DFT results

We ran hybrid DFT (HSE06) on monoclinic Sn$_2$Ge$_2$STe$_2$Se (space group Pm) (remark: doubtful: it includes the strain energy of another functional's geometry) and found that its formation enthalpy is -0.21 eV atom⁻¹. When orthorhombic W$_3$VSi$_4$ (space group Pmmm) is calculated with r2SCAN+D3(BJ), the formation enthalpy is 0.05 eV atom⁻¹. When rhombohedral OsGaCl$_6$ (space group R$\bar{3}$m) is calculated with AM05 (remark: not the ground state; doubtful: it includes the strain energy of another functional's geometry), the formation enthalpy is -0.61 eV atom⁻¹. We ran hybrid DFT (HSE06) on tetragonal Ti$_3$Pd (space group I4/mmm) (remark: doubtful: it includes the strain energy of another functional's geometry) and found that its formation enthalpy is -0.21 eV atom⁻¹. When monoclinic Tl$_3$InP$_2$As$_2$ (space group C2) is calculated with DFT (r2SCAN), the formation enthalpy is -0.02 eV atom⁻¹. When tetragonal PtZn (space group P4/nmm) is calculated with DFT (PBEsol), the formation enthalpy is -0.33 eV atom⁻¹. We ran MACE-MPA-0 (machine-learned potential) on tetragonal Cs$_3$Au$_2$Br (space group P4/mmm) and found that its formation enthalpy is -0.85 eV atom⁻¹. When tetragonal CuZrP$_2$ (space group P4/nmm) is calculated with vdW-DF-cx, the formation enthalpy is -0.85 eV atom⁻¹. We ran hybrid DFT (HSE06) on trigonal Cd$_2$HgS$_2$Te (space group P3m1) and found that its formation enthalpy is -0.52 eV atom⁻¹. We ran MACE-MPA-0 (machine-learned potential) on Sc3Pd2Ru (space group P4/mmm) and found that its formation enthalpy is -0.84 eV atom⁻¹. When monoclinic AlGaAsSb (space group Cc) is calculated with LAK (remark: doubtful: it includes the strain energy of another functional's geometry), the formation enthalpy is -0.37 eV atom⁻¹. We ran DFT (r2SCAN) on rhombohedral lead scandium niobate (Pb$_2$ScNbO$_6$) (space group R$\bar{3}$) and found that its formation enthalpy is -2.52 eV atom⁻¹. When trigonal WMoSSe$_3$ (space group P3m1) is calculated with LAK (remark: doubtful: it includes the strain energy of another functional's geometry), the formation enthalpy is -0.64 eV atom⁻¹. When orthorhombic In$_4$NP$_2$As (space group Pmm2) is calculated with vdW-DF2, the formation enthalpy is -0.08 eV atom⁻¹. When Cr4N (space group Cmmm) is calculated with MACE-MPA-0 (machine-learned potential), the formation enthalpy is -0.16 eV atom⁻¹. When hexagonal KScTe$_2$ (space group P6$_3$/mmc) is calculated with BEEF-vdW, the formation enthalpy is -1.26 eV atom⁻¹. We ran DFT (r2SCAN) on tetragonal Ga$_5$P$_3$Sb$_2$ (space group I$\bar{4}$m2) and found that its formation enthalpy is -0.34 eV atom⁻¹. We ran r2SCAN+rVV10 on cubic ZrPdNiGe (space group F$\bar{4}$3m) and found that its formation enthalpy is -0.54 eV atom⁻¹. When AgPdO2 (space group Pmmm) is calculated with DFT (r2SCAN), the formation enthalpy is -0.40 eV atom⁻¹. We ran DFT (r2SCAN) on tetragonal CsCa$_4$P$_2$As (space group P4/mmm) and found that its formation enthalpy is -1.08 eV atom⁻¹. We ran rev-vdW-DF2 on cubic In$_3$BN$_4$ (space group P$\bar{4}$3m) and found that its formation enthalpy is -0.05 eV atom⁻¹. When tetragonal Ni$_2$GaAl (space group P4/mmm) is calculated with rSCAN, the formation enthalpy is -0.52 eV atom⁻¹. When rhombohedral MgNbI$_4$ (space group R$\bar{3}$m) is calculated with SCAN+rVV10 (remark: doubtful: it includes the strain energy of another functional's geometry), the formation enthalpy is -0.87 eV atom⁻¹. We ran DFT (r2SCAN) on SrHSI (space group P63mc) and found that its formation enthalpy is -1.50 eV atom⁻¹.